DFT results

Within HSE06 ΔSCF on r2SCAN geometries, an In atom (neighbours O at 2.06, 2.09, 2.09, 2.14 and 2.29 Å; nearest metal Ga at 2.94 Å; 2.35 Å from the defect) at an O vacancy (charge +2; the missing O was bonded to 3 In; nearest metals In at 2.3 Å, In at 2.5 Å, In at 2.7 Å, Ga at 3.2 Å and Ga at 3.6 Å) in amorphous InGaZnO4 of low density (4.75 g/cm³) (remark: not checked against measurements; a learned potential made the glass; without the cell's charged background, about 0.2 eV higher per unit of positive charge) is found to have a core-electron binding energy shift ΔCEBE of In 3d from the In mean in the defect-free film of 0.55 eV.